Simulation summary

Calculations on interstitial Ru in diamond cubic Si in Fd-3m (charge +1, spin 1/2, about D2d symmetry, nucleus: Si with 4 Si at 2.35 to 2.36 Å, 4.53 Å from the atom with the most spin, mean of 4 alike) with PBEsol on HSE06 geometries (remark: the isotropic part lacks core polarization) yield an isotropic ²⁹Si hyperfine coupling a of -17.7 MHz and an axial ²⁹Si hyperfine coupling b (A∥ = a + 2b) of -2.06 MHz. Calculations on atomic N adsorbed on Ru(0001) precovered with 5.9 NH per nm² (1.02 nm² cell) with rev-vdW-DF2 yield a net Bader charge on the adsorbate of -0.87 e, a work function change on adsorption of 0.15 eV and a highest harmonic wavenumber of the adsorbate of 568 cm-1. Calculations on CrB-type ZrPd (r2SCAN-optimized geometry with lattice parameters a < c < b) with r2SCAN+SOC + Boltzmann transport with a constant relaxation time (remark: the same calculation in r2SCAN missed its lab check on Hall coefficients for a constant mean free path; the lattice has imaginary phonons at 295 K in one or more functionals) yield an ordinary weak-field Hall coefficient at 295 K (negative if electron-like) (field along a) of -6.29 ×10⁻¹⁰ m³/C, an ordinary weak-field Hall coefficient at 295 K (negative if electron-like) (field along b) of 0.135 ×10⁻¹⁰ m³/C, an ordinary weak-field Hall coefficient at 295 K (negative if electron-like) (field along c) of -4.09 ×10⁻¹⁰ m³/C and an ordinary weak-field Hall coefficient at 295 K (negative if electron-like) (averaged over directions) of -3.41 ×10⁻¹⁰ m³/C. Calculations on the intermediate in the aqueous cleavage of the Y-O bond of YF2(H2O)-OY(OH)2(H2O) (a cluster model of Y2O3) by H2O2 (keeping its O-O bond) (3 further explicit waters, etchant at 1 mol/L, a path on which the metal first binds the new group; at this point: with the bond whole and a new group other than water on the metal) with B3LYP-D4/C-PCM yield a Y-O distance (bond to the leaving group) of 2.246 Å. With r2SCAN+rVV10, we obtain for a rearranged form of bare monoclinic HfO2(001), after replacing 2.8 O per nm² by S (A = 1.05 nm² per surface cell) a shift of the vacuum level from the unmodified surface (against the potential deep in the slab) of 0.53 eV. With r2SCAN+rVV10//rev-vdW-DF2, we obtain for the reaction Mo(N(CH3)2)3N* → Mo(N(CH3)2)3* + N* on Mo/N-terminated β-Mo2N(001) (remark: this method puts whole depositions too far uphill) a reaction energy (each species adsorbed separately) of 0.06 eV. With DFT (r2SCAN), we obtain for an In atom (bonded to 5 O; 3.59 Å from the defect) at an O vacancy holding one H (charge +1; as H on metal; the missing O was bonded to 3 In and 1 Ga; nearest metals Ga at 1.8 Å, In at 2.2 Å, In at 2.3 Å, In at 2.3 Å and In at 3.4 Å) in a-InGaZnO (In:Ga:Zn = 5:1:3) (remark: such values missed their lab check, which had only other elements; a learned potential made the glass) a quadrupole coupling C_Q of ¹¹⁵In of -346 MHz and a field-gradient asymmetry η of 0.40. With HSE06 on r2SCAN geometries, we obtain for an O atom (bonded to 2 In and 2 Ga; to 2 In and 1 Ga without the defect; 2.98 Å from the defect) at interstitial H (charge -1; as a hydroxyl; nearest metals Ga at 2.5 Å, In at 2.7 Å, In at 3.0 Å, In at 3.0 Å and In at 3.3 Å) in a-InGaZnO (In:Ga:Zn = 3:1:1) (remark: such values missed their lab check; a learned potential made the glass; it may ionize in a larger cell; metals trap two of the electrons, and in HSE06 such forms are almost never as stable as charge +1; includes a lasting rearrangement of the glass) a quadrupole coupling C_Q of ¹⁷O of 2.60 MHz.